Simulation summary

LAK on r²SCAN geometries run on amorphous InGaZnO4, O atom (bonded to 3 Ga; 2.96 Å from the defect) at interstitial H (charge +1; as a hydroxyl; nearest metals Ga at 2.4 Å, Ga at 2.5 Å, Zn at 2.7 Å, Ga at 3.0 Å and Ga at 3.1 Å) (remark: such values missed their lab check; a learned potential made the glass) finished: quadrupole coupling C_Q of ¹⁷O = 4.39 MHz
rev-vdW-DF2 run on CH3C(CH3)C(CH3)CH3(ads) → CH3C(CH2)C(CH3)CH3(ads) + H(ads) on the Ru(10-11) surface finished: C-H distance in the transition state (breaking bond) = 1.40 Å, magnitude of the transition state's imaginary frequency (rigid slab) = 554 cm-1, net Bader charge on the adsorbate in the transition state = -0.28 e, zero-point correction to the forward barrier = -0.12 eV